r²SCAN + SOC gives Sr₂TiO₉P₂ in Cc a VB spin splitting of 0.00 meV and an energy separation of the spin-split conduction bands of 0.00 meV.
r²SCAN+U+rVV10 predicts that ordered Cs₀.₅K₀.₅NiCl₄ in R3̄ has an electron effective mass of 17.00 m0.
r2SCAN gives IrAgCl₂F₄ in C2/m an Ag-4d N(EF) per eV per Ag atom of 0.46, an Ir-5d N(EF) per eV per Ir atom of 1.22, a Cl-3p N(EF) per eV per Cl atom of 0.42 and a F-2p N(EF) per eV per F atom of 0.11.
r2SCAN gives In₃AgPtPdY₃ in P6̄ a lightness (L*) of 78, a CIELAB a* of 0.00, a color parameter b* of 6 and a CIELAB chroma C* of 6.
r2SCAN gives EuBe2P2 in P-3m1 a mean Bader atomic volume of europium of 18.8 Å3, a mean Bader atomic volume of beryllium of 2.5 Å3 and a mean Bader atomic volume of phosphorus of 29.7 Å3.
r²SCAN shifted to the HSE06 gap gives TaLaBa₂O₆ in Fm3̄m a long-wavelength refractive index of 2.01, a high-frequency dielectric constant of 4.04, a n(589 nm) of 2.05, a V-number of 35, an E_onset (direct absorption, α = 1/μm) of 5.17 eV and a calculated absorption edge offset above Eg of 0.20 eV.
r2SCAN predicts that PdRuV in Cmc2₁ has a real dielectric function ε1(633 nm) of -3.2 and an imaginary part of the relative permittivity at 633 nm of 40.
r2SCAN predicts that CuLaAs₂ in I4/mmm has a reflectivity at 450 nm of 43 %, a reflectivity at 550 nm of 41 %, a reflectivity at 633 nm of 43 % and a reflectivity at 650 nm of 43 %.
r2SCAN predicts that Ga₄Y₂La in Immm has a 5d-projected electron count per La site in the occupied bands of 2.0, a mean energy of the filled lanthanum 5d states measured from the Fermi level of -1.80 eV, a 4f-projected electron count per La site in the occupied bands of 0.1, a mean energy of the filled lanthanum 4f states measured from the Fermi level of -1.33 eV, a 4d-projected electron count per Y site in the occupied bands of 1.9 and a mean energy of the filled yttrium 4d states measured from the Fermi level of -1.60 eV.
r2SCAN gives La2Ni16In in R3m a B0 of 152 GPa.
r2SCAN gives Sn₅Ga₂Ca₄ in P2/m an interband contribution to ε2 at 3 eV of 10 and an interband contribution to ε2 at 5 eV of 5.2.
r2SCAN predicts that Pt₁₂Cr₃Ta in P4/mmm has a magnetic moment of 0.60 μ_B/atom.